DFT results

PET-OMat-S (machine-learned potential) gives Nb₂PB (space group P6₃/mmc) a c44 of 184.6 GPa, a frequency of the highest optical mode at Γ in the computed cell of 606.0 1/cm, a Poisson's ratio (Voigt–Reuss–Hill average) of 0.213, an aggregate compressional wave velocity VP of 7.563 km s⁻¹, a polycrystalline transverse sound velocity of 4.564 km s⁻¹ and a Debye characteristic temperature from elastic data of 618.7 K.